DFT results

compound; method; remark; E_act vs. separately adsorbed reactants [eV]
the reaction Ru(CH2CHCHCH2)(CO)3* + O* → Ru(CH2CHCHCH2)(CO)2* + CO2* on Ru(0001); RPBE//rev-vdW-DF2; "the saddle is only one stage's, and another may be higher; DFT didn't follow the whole path"; 2.04
step in which adsorbed CH2CHCH2 and adsorbed O react to give adsorbed CH2CCH2 and adsorbed OH on Ir(111); r²SCAN+rVV10//rev-vdW-DF2; the same calculation in rev-vdW-DF2 missed its lab check; 1.48
the reaction Ni(EtCp)* + O* → Ni(cyclo[C(CHCH3)CHCHCHCH])* + OH* on Ni(111); rev-vdW-DF2; "this method missed its lab check; the barrier may be too low, as DFT didn't follow the whole path"; 0.85
step in which adsorbed CH2 and adsorbed O react to give adsorbed CH and adsorbed OH on Co(0001); RPBE//rev-vdW-DF2; -; 1.11
NH2* + O* → NH* + OH* on Al-terminated RuAl(100); rev-vdW-DF2; "this method missed its lab check; a lower minimum lies just before the saddle"; 0.63
step in which adsorbed CH3C(CH2)(CH3)NH2 and adsorbed O react to give adsorbed CH3C(CH)(CH3)NH2 and adsorbed OH on Mo(110); rev-vdW-DF2; this method missed its lab check; 1.36
step in which adsorbed CH3N(CH2)CH2O and adsorbed O react to give adsorbed CH3N(CH2)CHO and adsorbed OH on Cu(111); r²SCAN+rVV10//rev-vdW-DF2; the same calculation in rev-vdW-DF2 missed its lab check; 0.68
reaction AlH(CH3)2* + IrF6* → AlH(CH3)2F* + IrF5* on the Al/Ir-terminated IrAl(110) surface; RPBE//rev-vdW-DF2; "a bond is so stretched that an adsorbate may be little more than its pieces; the surface itself rearranges; the barrier may be far too high, as the path may not begin at the reactant's lowest pose; the saddle is mainly another motion than the bond's breaking; further bonds break past the saddle"; 0.67